crystal  symmetry  method  result
monoclinic GePN₃  Cc  evGW0  calculated band gap 6.18 eV
orthorhombic Zr₂Te  Pnma  r2SCAN meta-GGA  bulk modulus 111 GPa
monoclinic FeNi₂F₆  P2₁/c  r2SCAN+U  total magnetic moment per atom 0.00 Bohr magnetons per atom
Be3SiAs2Te2  Pmma  HSE06 hybrid DFT  calculated band gap 0.96 eV